First-principles data

Within GGA-PBEsol, Sb replacing Ti in TiSiO₄ [F4̄3m] (1/4 substitution) (remark: doubtful) is found to have a volume change per atom of -6.213 %.
Within r2SCAN meta-GGA, Mg replacing Li in Li₂RbH₃ [P3̄m1] (1/8 substitution) (remark: doubtful) is found to have a volume change per atom of 0.245 %.
As replacing Te (next to 3 Nb) in HfNbTe₄ [P6̄m2] (dopant: As, 25%) was studied in rev-vdW-DF2 (remark: doubtful), where its volume change per atom equals -1.949 %.
Within GGA-PBE, Cr replacing Fe in ZnCoFe₂ [P4/mmm] (dopant: Cr, 25%) (remark: doubtful) is found to have a volume change per atom of -0.555 %.
Within GGA-PBE, Sn substituting for Ga in Cu2InGaO4 [P-3m1] (1 in 4) (remark: doubtful) is found to have a volume change per atom of 3.808 %.
Within GGA-PBE, F replacing O (next to 1 Hf) in ordered PbHf₀.₅Ti₀.₅O₃ [Pmm2] (dopant: F, 8.33%) (remark: doubtful) is found to have a volume change per atom of 2.587 %.
Within GGA-PBEsol, Au replacing Cd in ordered Cd₀.₅Mg₀.₅Cl₂ [I4̄] (1/5 substitution) is found to have a volume change per atom of 4.692 %.
Ba substituting for K in KLiTa2O6 [R3] (1 in 4) was studied in GGA-PBEsol (remark: doubtful), where its volume change per atom equals 2.485 %.
Cs substituting for K in cubic K2SiF6 [Fm-3m] (1 in 8) was studied in r2SCAN meta-GGA (remark: doubtful), where its volume change per atom equals 5.273 %.
Hf substituting for Ti in TiAg3 [Pm-3m] (25% Hf) was studied in GGA-PBEsol (remark: doubtful), where its volume change per atom equals 1.542 %.
In replacing Sn in α-SnS [Pnma] (dopant: In, 25%) was studied in rev-vdW-DF2 (remark: doubtful), where its volume change per atom equals -3.090 %.